{"formula": "Sb2AsS2", "sg": "#12", "case": "S-site Ru (3-fold site), 1 of 12 replaced", "xc": "PET-MAD-S 1.6 (machine-learned potential)", "remark": "doubtful: it includes the strain energy of another functional's geometry", "substitution energy [eV]": 2.92}
{"formula": "Hf2Ti3Al2C3", "sg": "#160", "case": "C-site N (next to 6 Hf), 1 of 12 replaced", "xc": "r2SCAN+SOC", "remark": "doubtful: it includes the strain energy of another functional's geometry", "substitution energy [eV]": -1.97}
{"formula": "ZnO", "sg": "I4cm", "case": "(110) surface, 13.5 Å film", "xc": "r2SCAN-L", "ionization potential (IP) [eV]": 5.88, "experiment": "ZnO (P63mc): ionisation energy = 7.47 eV (valence band maximum relative to vacuum)"}
{"formula": "(10-10)-oriented Sc6ZnTe2 surface", "sg": "#189", "case": "t_film = 20.0 Å", "xc": "DFT-LDA", "remark": "doubtful: it includes the strain energy of another functional's geometry", "surface energy per unit area [J/m^2]": 1.08}
{"formula": "gallium niobate (GaNbO4)", "sg": "#30", "xc": "r2SCAN meta-GGA", "remark": "doubtful", "hole eff. mass (directional harmonic avg.) [m_e]": 2.163}
{"formula": "Au6Ag5Ge", "sg": "#71", "xc": "DFT (PBEsol)", "bulk elastic modulus [GPa]": 140}
{"formula": "Lu4Sc2IrO12", "sg": "P1", "xc": "DFT (PBEsol)", "V/N [Å3/atom]": 12.1}
{"formula": "In5Al2P5Sb2", "sg": "#160", "xc": "GAM", "formation energy [eV per atom]": 0.07}
{"formula": "V2W5", "sg": "C2/m", "case": "(001) surface, 13.7 Å film", "xc": "DFT (PBEsol)", "surface energy per unit area [J/m^2]": 4.06}
{"formula": "yttrium(III) selenide (Y2Se3)", "sg": "#12", "case": "neutral Y vacancy (site 3 of 3), 30-atom simulation cell", "xc": "DFT (PBEsol)", "cell spin magnetic moment [μ_B]": 1, "largest local magnetic moment (spin contribution) [μ_B]": 0.388}
{"formula": "LaRu2Ge2", "sg": "#139", "xc": "r2SCAN meta-GGA", "electronic DOS in a window of about ±0.2 eV centered on the Fermi energy [states/eV per atom]": 0.409}
{"formula": "PdAu12In6", "sg": "R-3", "case": "(0001) surface, 8.0 Å film", "xc": "optB88-vdW", "remark": "doubtful: it includes the strain energy of another functional's geometry", "surface energy per unit area [J/m^2]": 0.64}
{"formula": "La2Ag2O5", "sg": "C2/m", "case": "(100) surface, 6.1 Å film", "xc": "r2SCAN+D3(BJ)", "electronic DOS in a window of about ±0.2 eV centered on the Fermi energy [states/eV per atom]": 0.275}
{"formula": "BaPdGe3", "case": "(100) film, about 9 Å thick, with Pt for the outermost Pd", "xc": "HSEsol", "remark": "doubtful", "electronic DOS in a window of about ±0.2 eV centered on the Fermi energy [states/eV per atom]": 0.325}
{"formula": "CaPd2Sb", "sg": "#62", "case": "Ca-site Ba, 1 of 8 replaced", "xc": "r2SCAN+SOC", "remark": "doubtful: it includes the strain energy of another functional's geometry", "substitution energy [eV]": 0.18}
{"formula": "ordered Ba2.5Sr0.5Mg2", "sg": "#123", "case": "Ba-site Y (4-fold site), 1 of 20 replaced", "xc": "DFT (PBEsol)", "substitution energy [eV]": 0.64}
{"formula": "BaNiSi", "sg": "P4/nmm", "case": "(100) surface, 10.0 Å film", "xc": "r2SCAN meta-GGA", "computed bandgap [eV]": 0.00}
{"formula": "(110)-oriented β-Sr2GeN2 surface", "case": "t_film = 4.8 Å", "xc": "rev-vdW-DF2", "remark": "doubtful: it includes the strain energy of another functional's geometry", "surface energy per unit area [J/m^2]": 0.79}
{"formula": "In2PbF4", "case": "neutral Pb vacancy in a sheet, 28-atom simulation cell", "xc": "HSE06 hybrid DFT", "remark": "doubtful", "CBM depth below vacuum [eV]": 4.99}
{"formula": "η-Ti3N2", "sg": "R-3m", "xc": "PET-MAD-S 1.6 (machine-learned potential)", "bulk elastic modulus [GPa]": 196}
{"formula": "BaScAs", "sg": "#129", "case": "As-site Pb, 1 of 8 replaced", "xc": "r2SCAN meta-GGA", "a [Å]": 4.408, "c-axis length [Å]": 10.68, "doped-site bond distance d_avg, averaged over the 4 nearest neighbours [Å]": 2.993, "volumetric strain based on volume per atom [%]": 2.103}
{"formula": "2H-tungsten ditelluride", "case": "W-site As, 1 of 8 replaced", "xc": "DFT-LDA", "remark": "doubtful: it includes the strain energy of another functional's geometry", "substitution energy [eV]": 2.39}
{"formula": "Cs2ScCoBr6", "sg": "#164", "xc": "DFT (PBEsol)", "remark": "without LO-TO splitting", "highest Γ-point phonon frequency [cm⁻¹]": 241}
{"formula": "La4Cu2O", "sg": "I4/mmm", "case": "(100) surface, 12.3 Å film", "xc": "DFT (PBEsol)", "vacuum work function [eV]": 2.54}
{"formula": "CuAsO2", "sg": "P-1", "case": "sheet, 2 layers", "xc": "rVV10", "energy of cleavage [J/m^2]": 0.42}
{"formula": "Pd2AuCu3", "sg": "#123", "xc": "HSE06 hybrid DFT", "computed bandgap [eV]": 0.00}
{"formula": "Al", "sg": "I4/mmm", "case": "Bi substituting for Al, 1 in 36", "xc": "BEEF-vdW", "electronic DOS in a window of about ±0.4 eV centered on the Fermi energy [states/eV per atom]": 0.402}
{"formula": "Ba3ReO6", "sg": "#87", "xc": "DFT (PBEsol)", "V/N [Å3/atom]": 16.3}
{"formula": "ScFe6Ge4", "sg": "#166", "xc": "vdW-DF2", "remark": "not the ground state", "electronic DOS in a window of about ±0.4 eV centered on the Fermi energy [states/eV per atom]": 1.014, "spin polarisation of the electronic states near the Fermi level [%]": -31.27, "largest local magnetic moment (spin contribution) [μ_B]": 1.886}
{"formula": "Ge2SnSiO8", "sg": "P-1", "xc": "MACE-MPA-0 (machine-learned potential)", "bulk elastic modulus [GPa]": 213}
{"formula": "ZrSi2", "sg": "P21/m", "xc": "HSE06 hybrid DFT", "electronic DOS in a window of about ±0.4 eV centered on the Fermi energy [states/eV per atom]": 0.233}
{"formula": "CaMg4Au2", "sg": "P42/mnm", "case": "(001) surface, 6.7 Å film", "xc": "HSE06 hybrid DFT", "computed bandgap [eV]": 0.00}